[LAK on r2SCAN geometries] amorphous gallium zinc oxide with an atomic Ga:Zn ratio of 5:1, O atom (bonded to 3 Ga at 1.85 to 1.91 Å) (the lower in coupling of 2 such), undefected host, quenched structure no. 6 (remark: such values missed their lab check; a learned potential made the glass): electric quadrupole coupling constant C_Q of the O-17 nucleus = 5.35 MHz
[transition-state theory on rev-vdW-DF2//r2SCAN+rVV10] (0001)-oriented beta-Si3N4 with surface concentrations of 6.0 NH2/nm2 and 6.0 NH/nm2, reaction N-SiMe(NMe2)2* + NH3 → N-SiMe(NH2)(NMe2)* + HNMe2 (co-reactant's ligand exchange; following N-H* + SiMe(NMe2)3 → N-SiMe(NMe2)2* + HNMe2; the grafted Si is bonded to one NH of the surface), in-plane supercell area of 1.50 nm² (remark: r2SCAN+rVV10 missed its lab check on barriers): lg(r/s⁻¹) per vacant site for reaction from the gas phase at 100 °C and 1 Torr = -14.4, lg(r/s⁻¹) per vacant site for reaction from the gas phase at 200 °C and 1 Torr = -11.1, lg(r/s⁻¹) per vacant site for reaction from the gas phase at 300 °C and 1 Torr = -8.8, lg(r/s⁻¹) per vacant site for reaction from the gas phase at 400 °C and 1 Torr = -7.3, base-10 logarithm of the forward reaction rate constant (s⁻¹) from the adsorbed complex at 100 °C = -9.5, base-10 logarithm of the forward reaction rate constant (s⁻¹) from the adsorbed complex at 200 °C = -5.2
[r2SCAN meta-GGA] pentatitanium trisilicide (space group P6_3/mcm, #193), Mn5Si3-type phase, stretched in the [10-10] direction under uniaxial stress conditions (remark: past the first instability in r2SCAN): true stress in tension at 20% strain = 29.4 GPa, true stress in tension at 22.5% strain = 30.5 GPa, true stress in tension at 25% strain = 31.0 GPa, true stress in tension at 27.5% strain = 31.0 GPa, true stress in tension at 30% strain = 20.1 GPa
[HSE06 hybrid DFT] wurtzite gallium nitride, S-on-N substitution paired with a vacancy on the Ga sublattice (SN–VGa), total spin moment of 1 μB in the -1 charge state and 0 μB in the -2 charge state (remark: such values missed their lab check): emission linewidth at 0 K for electron capture by the -1 charge state = 0.42 eV, photoluminescence linewidth at 0 K for recombination of a valence-band hole with the defect in charge state -2 = 0.37 eV
[DFT (PBEsol)] adsorbate-free AlN(10-10), band of the Al-O stretch of O bonded to Al and Mo (mixed with the Mo-O stretch of O bonded to Al and Mo; one mode per cell) at the reacting site after the step MoO2Cl2 → MoO2Cl* + Cl*, in-plane cell area of 0.9 nm² (remark: the product may have lower forms): average length of the stretching bonds = 1.769 Å
[PBE0-D3(BJ)//ωB97X-D3(BJ)] gaseous MnCp(CO)(SMe2)⁻, quartet, in loosely held pieces, anion of: carbonyl(cyclopentadienyl)(dimethyl sulfide)manganese (remark: a ground state's spin is unsure): electronic energy of the S = 1/2 state relative to the S = 3/2 state = 0.36 eV
[PBEsol on r2SCAN geometries] ZrSi2 (space group Cmcm), dissolved Ni, rich limits set by the pure elements or spontaneous vacancies, ignoring other compounds (remark: not checked against measurements): equilibrium activation energy for diffusion by the interstitial mechanism, relative to its most stable site (Zr-rich limit) = 3.07 eV, equilibrium activation energy for diffusion by the interstitial mechanism, relative to its most stable site (Si-rich limit) = 3.07 eV
[r2SCAN meta-GGA] bare 4H-SiC(11-20), recoil ejection of Si from the surface, 1.07 nm² slab at 0 K, Si launched along the outward normal from 0.23 Å below the top atom, 3 bonds to substrate C (remark: on a coarse k-mesh that may miss the band edges): calculated electronic band gap of the surface slab before the recoil impulse = 1.39 eV
[r2SCAN+rVV10//rev-vdW-DF2] atomic I on Si-terminated NbSi2(10-12) with 15.6 Si per nm² preadsorbed, in-plane cell area 1.53 nm² (remark: the same calculation in rev-vdW-DF2 missed its lab check on clean surfaces; the surface itself rearranges; the layer rearranges into a lower form than its reference; an adsorbed state may be short-lived; the layer has a lower arrangement that the search missed; the layer is metastable): energy of adsorption (negative = exothermic) = -2.86 eV, E_ads − E_ads(clean surface), positive if weaker = 0.02 eV
[rev-vdW-DF2] clean Au(111), ordered monolayer of the carboxylic acid C8H8O2 (R-COOH → RCOO* + ½ H2, R = benzyl) (remark: this kind of calculation missed its lab check; without the herringbone reconstruction): most favourable monolayer density in terms of energy per molecule (of 3.43, 3.92 and 4.58) = 3.43 molecules/nm²
[optB88-vdW//rev-vdW-DF2] RuCp2 adsorbed on Al-terminated RuAl(100) precovered with 6.2 CH3 per nm², in-plane cell area 1.61 nm² (remark: the same calculation in rev-vdW-DF2 missed its lab check on clean surfaces): energy of adsorption (negative = exothermic) = -0.82 eV, E_ads − E_ads(clean surface), positive if weaker = -0.19 eV
[rev-vdW-DF2//r2SCAN+rVV10] CuCl2(001) facet, reaction Cu(dmpe)* + 2 Cl* → Cu vacancy + CuCl2(dmpe)(g) (dmpe = 1,2-bis(dimethylphosphino)ethane) at a top Cu atom (originally bonded to 4 Cl), surface area of 1.67 nm² per cell (remark: not checked against measurements; a lower magnetic state may exist; a state may be metastable; its electronic state is in doubt): ΔE_des of the etch product = 2.84 eV
[PBEsol on rescaled r2SCAN geometries] tungsten disilicide (space group I4/mmm, #139), interstitial P (P_i), p(P2) = 1 bar, compound formation neglected (remark: not checked against measurements): log10 of the phosphorus solubility (atoms per host atom) at 100 °C = -75.6, log10 of the phosphorus solubility (atoms per host atom) at 400 °C = -44.0, log10 of the phosphorus solubility (atoms per host atom) at 800 °C = -29.2
[r2SCAN meta-GGA] wurtzite zinc oxide, N-on-O substitution paired with a S-on-O substitution (NO–SO), charge -1, C1 symmetry, local vibrational mode: the 4th highest of 4, mostly of atoms other than the defect's N, in a phonon gap: kinetic energy fraction of the mode localized on the larger contributor of the 2 Zn neighbors at 1.91 Å from the defect N = 0.20, kinetic energy fraction of the mode localized on the smaller contributor of the 2 Zn neighbors at 1.91 Å from the defect N = 0.18, kinetic energy fraction of the mode localized on the larger contributor of the 2 Zn neighbors at 1.90 Å from the defect N = 0.17, kinetic energy fraction of the mode localized on the smaller contributor of the 2 Zn neighbors at 1.90 Å from the defect N = 0.14
[RPBE//rev-vdW-DF2] Al(CH3)2* on Al/Rh-terminated RhAl(110) precovered with 3.0 CH2CHCH2/nm², in-plane cell area 1.01 nm² (remark: the same calculation in rev-vdW-DF2 missed its lab check on clean surfaces): energy of formation from Al(s), CH4(g) and H2(g) = 0.79 eV, E_ads − E_ads(clean surface), positive if weaker = 0.17 eV
[HSE06 on r2SCAN geometries] amorphous In-Ga-Zn oxide (In:Ga:Zn = 4:2:3), O atom (neighbours Zn at 1.90 Å (which has 4 O), Zn at 1.95 Å (4 O), In at 2.20 Å (5 O), In at 2.32 Å (6 O); 2.52 Å from the defect) at an O vacancy with one H 3.4 Å away (charge -1; as H on metal; the missing O was bonded to 1 In, 1 Ga and 2 Zn; the metals nearest to the vacant site are In at 1.4 Å, In at 2.1 Å, In at 2.1 Å, Zn at 3.0 Å and Ga at 3.4 Å) (remark: such values missed their lab check; a learned potential made the glass; metals trap two of the electrons, and in HSE06 such forms are almost never as stable as charge +1): electric quadrupole coupling constant C_Q of the O-17 nucleus = -1.85 MHz, asymmetry parameter η of the electric field gradient tensor = 0.22